hollandite-type BaRu6O12, at 300 K by r2SCAN meta-GGA -> cubic-to-harmonic force ratio in percent at classical thermal displacements 16, percentage of the inverse lifetime of heat-carrying phonons due to four-phonon collisions 7